{"formula": "a-InGaZnO₄", "case": "Ga atom (with a share of the trapped electrons; neighbours O at 1.90, 1.91, 1.92 and 2.32 Å; nearest metal Ga at 2.71 Å; 1.67 Å from the defect) at an O vacancy (charge 0; the missing O was bonded to 1 In, 2 Ga and 1 Zn; nearest metals Ga at 1.5 Å, Ga at 1.7 Å, Zn at 2.2 Å, In at 2.4 Å and Ga at 3.5 Å)", "xc": "LAK on r²SCAN geometries", "remark": "such values missed their lab check; a learned potential made the glass; the sign means little, as η is near 1", "⁷¹Ga quadrupole coupling constant (C_Q) [MHz]": 7.6, "quadrupole asymmetry parameter η": 0.95}